amorphous In-Ga-Zn oxide (In:Ga:Zn = 1:2:1), O atom (bonded to 1 In and 3 Ga; to 1 In and 2 Ga without the defect; 3.99 Å from the defect) at an O vacancy (charge +2; the missing O was bonded to 3 Ga; nearest metals Ga at 2.5 Å, Ga at 2.7 Å, Ga at 3.3 Å, Zn at 3.3 Å and Zn at 3.4 Å) by DFT-r2SCAN (remark: not checked against measurements; a learned potential made the glass; includes a lasting rearrangement of the glass; without the cell's charged background, about 0.2 eV higher per unit of positive charge; with the core hole its sign may differ) → initial-state chemical shift of the O 1s binding energy from its mean in the defect-free film 0.12 eV, initial-state O 1s core-level binding energy shift relative to the same atom in the defect-free structure 0.31 eV
amorphous oxide with a metal composition of In:Ga:Zn = 1:1:2, O vacancy (charge +1; the missing O was bonded to 1 In, 1 Ga and 2 Zn; nearest metals In at 1.8 Å, Zn at 2.4 Å, Zn at 2.4 Å, Ga at 2.7 Å and Zn at 3.4 Å) by DFT-HSE06 (remark: not checked against measurements; a learned potential made the glass) → relative energy E_rel (zero at the mean of the two neighboring charge states, positive for a never-stable form) 0.92 eV
amorphous In-Ga-Zn oxide (In:Ga:Zn = 1:3:2), O atom (bonded to 3 In and 1 Zn; 3.88 Å from the defect) at an O vacancy holding one H (charge -1; as H on metal; the missing O was bonded to 1 In, 1 Ga and 2 Zn; nearest metals Zn at 1.4 Å, Ga at 1.6 Å, Zn at 2.3 Å, In at 2.4 Å and Ga at 3.4 Å) by HSE06 on r2SCAN geometries (remark: such values missed their lab check; a learned potential made the glass; it may ionize in a larger cell; metals trap two of the electrons, and in HSE06 such forms are almost never as stable as charge +1) → nuclear quadrupole coupling constant C_Q of ¹⁷O 1.83 MHz
a-Si3N4 with 4.3 NH2/nm² and 4.3 NH/nm², H2 adsorbed on a full inhibitor layer of butanoic acid (bound by nPrCOOH + NH2* → C4H7O2* + NH3; 4.3 per nm²), 1.16 nm² of surface per supercell by HSE06-D3(BJ)//r2SCAN+rVV10 (remark: r2SCAN+rVV10 missed its lab check on layers' densities and losses; one patch of a glass that a learned potential made; the slab has a lower form) → E_ads of the molecule (negative = bound) -0.12 eV
methylated amorphous SiO2 (a model of SiOCH), with 2.8 Si-CH3 and 1.4 OH per nm², reaction C4H11O3Si* + H* → C4H10 + H2O3Si* at a full inhibitor layer of butyltrihydroxysilane (bound by Si(nBu)(OH)3 → SiC4H11O3* + H*; 2.8 per nm²), 1.45 nm² cell by transition-state theory on optB88-vdW//r2SCAN+rVV10 (remark: r2SCAN+rVV10 missed its lab check on layers' densities and losses; one patch of a glass that a learned potential made; the slab may have a lower form) → log10 of the site-normalised net rate (s⁻¹) at 150 °C, parallel reactions not considered -16.8, log10 of the site-normalised net rate (s⁻¹) at 250 °C, parallel reactions not considered -11.1, log10 of the site-normalised net rate (s⁻¹) at 350 °C, parallel reactions not considered -7.3, log10 of the site-normalised net rate (s⁻¹) at 450 °C, parallel reactions not considered -4.5
reaction SiN(CH3)2* → N(CH3)2* + Si* on Si-terminated IrSi(011) (axes b < a < c) by rev-vdW-DF2 → stretched N-Si bond length in the TS geometry (bond breaking) 2.52 angstrom, imaginary frequency of the transition state (magnitude, rigid slab) 93 cm-1, total net Bader charge of the adsorbed species in the TS geometry 0.07 e, zero-point energy contribution to the forward activation barrier -0.03 eV
stack of HfO2 (monoclinic, (010) orientation) between TiN(001) electrodes with its oxygen content raised by 3.7 atoms/nm², O atom (bonded to 4 Hf at 2.12 to 2.33 Å; 2.5 Å from the defect's centre; 4.3 Å into the monoclinic HfO2(010) from the electrode's outer plane) at an O vacancy (2.0 Å into the monoclinic HfO2(010) from the electrode's outer plane) in a stack by PBEsol ΔSCF on r2SCAN geometries (remark: atoms' shifts narrowly missed their lab check; one small model of the interface; a lower structure may be missing) → defect-induced shift in the O 1s binding energy of the same atom 0.12 eV, contribution of initial-state effects to the oxygen 1s XPS shift compared with the same atom without the defect 0.39 eV, O 1s chemical shift due to final-state effects, relative to the same atom in the defect-free system -0.27 eV
BaPtSi (P213), r2SCAN structure by DFT-r2SCAN → areal ballistic conductance for transport normal to the (001) plane 0.169 ×10¹⁵ S/m², areal ballistic conductance for transport normal to the (110) plane 0.177 ×10¹⁵ S/m², areal ballistic conductance for transport normal to the (111) plane 0.180 ×10¹⁵ S/m²